Computed values

| formula | space group | theory | remark | energy relative to the P-42m structure [meV/atom] |
|---|---|---|---|---|
| zinc aluminum telluride (ZnAl2Te4) | Fd-3m, No. 227 | SCAN | doubtful: it includes the strain energy of another functional's geometry | 71.03 |